First-principles data

| Formula | Space group | System | Method | Remark | Result |
|---|---|---|---|---|---|
| cubic diindium trioxide | - | substitutional Au impurity at the In site, charge +1, spin 1/2, on the In site with 6 O at a mean 2.18 Å, about Ci symmetry, nucleus: In with 6 O at 2.12 to 2.27 Å, 3.38 Å from the atom with the most spin, mean of 2 alike | PBEsol on HSE06 geometries | this charge is never the stable one; the sign means little, as η is near 1 | e²Qq/h of ¹¹⁵In 82.0 MHz |
| antipolar o-ZrO2 (100) film (Pbca, freestanding, 6 cation layers thick) | - | Miller indices refer to a 10.1 × 5.3 × 5.1 Å cell, 2 O per 27 Å² cell on each surface replaced by 2 F each | LDA on r2SCAN+rVV10 geometries | not checked against measurements; the bare film is only metastable | E(products) − E(reactants) per O replaced by 2 F when the clean slab reacts with HF and liberates H2O -2.525 eV |
| carborundum | F-43m, cubic | under uniaxial compression along [110], all other stress components relaxed | RPBE | not checked against measurements; in r2SCAN an instability sets in before the peak | theoretical compressive strength at the first true-stress peak 120.3 GPa; compressive ε_eng at σ_peak 20 % |
| Pmc21 MgZnO2 doped with 2.6×10^21 cm^-3 Ce on Mg sites (12.5% substitution) | - | ordered alloy phase, periodic dopants in the neutral charge state, undoped r2SCAN lattice vectors, spin-orbit effects omitted | LAK on r2SCAN geometries | the same calculation in HSE06 missed its lab check; the Fermi level is uncertain | E_F − E_V 4.351 eV; optical band gap widening 1.522 eV |
| Si2N2O | Cmc21 | P on Si's site, net spin 1 μB at charge 0 and 0 μB at charge -1 | HSE06 | one charge is never the lowest (negative U); it has rearranged away from the named sites; one vibration describes it poorly; such values missed their lab check | S (q = 0, from the q = -1 geometry) 42; effective vibrational energy ħΩ of the charge 0 state along the 0/-1 configuration coordinate 57 meV; S (q = -1, from the q = 0 geometry) 54; effective vibrational energy ħΩ of the charge -1 state along the 0/-1 configuration coordinate 41 meV; luminescence band width at 0 K for capture of a hole by the defect with charge -1 0.48 eV |
| cassiterite (tin(IV) oxide) | - | Ga–F complex (Ga_Sn–F_O), charge +1, spin 1/2, about Cs symmetry, nucleus: F with 2 Sn at 2.14 to 2.15 Å and 1 Ga at 2.36 Å, part of the defect, 3.17 Å from the atom with the most spin | DD-PBE0 on HSE06 geometries | - | isotropic part of the fluorine-19 hyperfine coupling -4.32 MHz; anisotropic ¹⁹F hyperfine constant b (A∥ = a + 2b) 1.27 MHz; spin density integrated over the atom's Voronoi cell -0.001 electrons |
| subsurface O interstitial in Si-terminated RhSi(011) with the MnP structure | - | axes b < a < c, weakest-bound atom of a 5.1 O atoms/nm² adlayer (4 per cell), rest left on the surface, most stable site 2.15–4.3 Å below the surface | rev-vdW-DF2 | this method missed its lab check on pure metals; a host atom moved far off its site; reference state: metastable, as a structure with a displaced host atom lies lower | relative energy (on-surface oxygen taken as zero) 1.90 eV |
| amorphous In-Ga oxide (In:Ga = 1:2) | - | O atom (bonded to 1 In and 2 Ga; 2.42 Å from the defect) at interstitial H (charge -1; as H on metal; nearest metals Ga at 1.6 Å, In at 2.5 Å, Ga at 2.7 Å, Ga at 2.8 Å and In at 3.5 Å) | r2SCAN | not checked against measurements; a learned potential made the glass; usually not the lowest form at this charge; includes a lasting rearrangement of the glass; without the cell's charged background, about 0.2 eV higher per unit of positive charge; with the core hole its sign may differ | initial-state ΔBE(O 1s) vs. the O mean in the defect-free film -0.08 eV; defect-induced initial-state shift in the O 1s binding energy of the same atom -0.24 eV |
| AlH(CH3)2* ⟶ AlH(CH3)* + CH3* on Al/Ni-terminated NiAl(110) with an acetylacetonate areal density of 2.4 per nm² | - | 1.64 nm² cell, acac: acetylacetonate | harmonic transition-state theory on r2SCAN+rVV10//rev-vdW-DF2 | the same calculation in rev-vdW-DF2 missed its lab check on clean surfaces' barriers; an adsorbed state may be short-lived | log10 of the forward rate constant in s⁻¹ at 200 °C 8.9; log10 of the forward rate constant in s⁻¹ at 300 °C 9.5; log10 of the forward rate constant in s⁻¹ at 400 °C 9.9 |
| alpha-aluminum(III) oxide | R-3c, rhombohedral | substitutional Re impurity at the Al site, μ_tot(q = +4) = 0 μB, μ_tot(q = +3) = 1 μB | r2SCAN | an unsure charge correction; such barriers missed their lab check, and real ones can be far lower | classical hole-capture energy barrier from the crossing of the configuration-coordinate curves, initial charge +3 0.23 eV; Marcus-theory energy barrier to hole capture, initial charge +3 0.23 eV |
| α-quartz SiO2(10-10) with 7.6 vicinal silanols per nm² | - | etch step (*O)2SiF2 + H2O(g) → (*O)SiF2(OH) + *OH (H2O breaking the Si-O back bond; once the site has reacted with 1 HF), A_cell = 1.31 nm² | RPBE//r2SCAN+rVV10 | not checked against measurements | ΔE_ads prior to reaction (< 0 when bound) -0.33 eV; energy of reaction (infinitely separated reactants to product) -0.09 eV |
| Mo(110), with half a layer of O in threefold hollows (2×1) | - | C atom (in C13H17HfO; bonded to H, 2 C and Hf; one of 8 alike) of reacted Hf(MeCp)2Me(OMe) (split into C13H17HfO (on Mo and O) and CH3 (on Mo)), coverage 0.55 per nm² | RPBE ΔSCF on r2SCAN+rVV10 geometries | its lab check passed, but had no case like this; other products may be lower | C 1s binding energy (referenced to the Fermi level, calibrated to one measured line) 284.56 eV |